Simulation summary

With PBEsol, we obtain for NbAu6Zn (space group P4/mmm) a softest optical mode frequency at q = 0 (negative if unstable) of -40.13 cm⁻¹.

Calculations on Ta5CoRu5Pt (space group #44) with SevenNet-l3i5 (machine-learned potential) yield a softest optical mode frequency at q = 0 (negative if unstable) of 39.32 cm⁻¹.